Task: estimate the HSE06 result for Ti on Hf's site near the interface of monoclinic HfO2(001) on amorphous SiO2 (0.8 Å into the monoclinic HfO2 from interface 2, at a site bonded to 7 O) (remark: one site in one model).
Answer: net magnetic moment (spin only) in charge state 0 0.00 Bohr magnetons, minimum bond length at the Ti atom (Ti–O bond), charge state 0 1.735 Å and intrinsic atomic orbital (IAO) partial charge of Ti in charge state 0 1.56 e